| formula | space group | system | theory | remark | highest-frequency Γ mode without LO–TO splitting [1/cm] |
|---|---|---|---|---|---|
| YRu2SiP | I4mm | on the lattice of YFe2SiP | DFT-r2SCAN | without LO-TO splitting | 503 |
| monoclinic WO3 | P21/c | -2% uniaxial strain along [100] | DFT-PBEsol | without LO-TO splitting | 1062 |
| ZnIn2SnP4 | I-42m | - | DFT-r2SCAN | without LO-TO splitting | 354 |
| HfPtSSe₃ | P3m1 | 3 GPa | rVV10 | without LO-TO splitting | 291 |
| CSi₂Sn₅ | P3m1 | 8 GPa | PET-OMAD-S (machine-learned potential) | without LO-TO splitting | 730 |
| As₄B₄GaSb | Imm2 | - | PET-MAD-S 1.6 (machine-learned potential) | without LO-TO splitting | 682 |
| AuInTi | F4̄3m | - | DFT-r2SCAN | without LO-TO splitting | 198 |
| AuCd-type MoPt | - | strained +2.4% in shear between [010] and [001] | HISS | without LO-TO splitting | 240 |
| LaPdYZn | F4̄3m | - | DFT-PBEsol | without LO-TO splitting | 133 |
| Al₃CoTi₂ | R3̄m | in the Ti₂AgAl₃ lattice | DFT-r2SCAN | without LO-TO splitting | 479 |
| MgPb₂SSe₂ | Imm2 | +1.5% [100] uniaxial strain | DFT-PBEsol | without LO-TO splitting | 211 |
| AsS₂Sb₃Se₄ | Cm | - | rVV10 | without LO-TO splitting | 216 |